{"formula": "Bi2S3Sb2", "sg": "R-3m", "xc": "HSE06 with spin-orbit coupling", "difference between the direct and fundamental band gaps (HSE06+SOC) [eV]": 0.00, "decrease in the HSE06 bandgap on including SOC [eV]": -0.20}
{"formula": "ordered ZnTe0.25Se0.75", "sg": "Pmm2", "xc": "HSE06 with spin-orbit coupling", "difference between the direct and fundamental band gaps (HSE06+SOC) [eV]": 0.00, "decrease in the HSE06 bandgap on including SOC [eV]": 0.13}
{"formula": "AsInSe", "sg": "Pnma", "xc": "HSE06 with spin-orbit coupling", "difference between the direct and fundamental band gaps (HSE06+SOC) [eV]": 0.02, "decrease in the HSE06 bandgap on including SOC [eV]": 0.01}
{"formula": "ordered Mg0.5Cd0.25Zn0.25Se", "sg": "I-42m", "xc": "HSE06 with spin-orbit coupling", "difference between the direct and fundamental band gaps (HSE06+SOC) [eV]": 0.00, "decrease in the HSE06 bandgap on including SOC [eV]": 0.14}
{"formula": "alpha-GeTe", "sg": "R3m", "xc": "HSE06 with spin-orbit coupling", "difference between the direct and fundamental band gaps (HSE06+SOC) [eV]": 0.30, "decrease in the HSE06 bandgap on including SOC [eV]": 0.13}
{"formula": "Cu2HgS2SiTe2", "sg": "C2", "xc": "HSE06 with spin-orbit coupling", "difference between the direct and fundamental band gaps (HSE06+SOC) [eV]": 0.00, "decrease in the HSE06 bandgap on including SOC [eV]": 0.06}
{"formula": "smirnite (Bi2O5Te)", "xc": "HSE06 with spin-orbit coupling", "difference between the direct and fundamental band gaps (HSE06+SOC) [eV]": 0.00, "decrease in the HSE06 bandgap on including SOC [eV]": 0.08}
{"formula": "Ba5I2Tl2", "sg": "Cmce", "xc": "HSE06 with spin-orbit coupling", "difference between the direct and fundamental band gaps (HSE06+SOC) [eV]": 0.10, "decrease in the HSE06 bandgap on including SOC [eV]": 0.07}
{"formula": "InSe2", "sg": "C2/m", "xc": "HSE06 with spin-orbit coupling", "difference between the direct and fundamental band gaps (HSE06+SOC) [eV]": 0.33, "decrease in the HSE06 bandgap on including SOC [eV]": 0.00}
{"formula": "CaO6V2", "sg": "C2/m", "xc": "HSE06 with spin-orbit coupling", "difference between the direct and fundamental band gaps (HSE06+SOC) [eV]": 0.02, "decrease in the HSE06 bandgap on including SOC [eV]": 0.00}
{"formula": "MgHg2CdSe4", "sg": "I-42m", "xc": "HSE06 with spin-orbit coupling", "difference between the direct and fundamental band gaps (HSE06+SOC) [eV]": 0.00, "decrease in the HSE06 bandgap on including SOC [eV]": 0.12}
{"formula": "Bi4Pb7Se13", "sg": "C2/m", "xc": "HSE06 with spin-orbit coupling", "difference between the direct and fundamental band gaps (HSE06+SOC) [eV]": 0.00, "decrease in the HSE06 bandgap on including SOC [eV]": 0.62}